Simulation summary

- rhombohedral ScAl2BiO6 (R3, no. 146): GGA-PBE enthalpy of mixing ΔH_mix from the R3 end members Sc3BiO6 and Al3BiO6 -27.23 meV/atom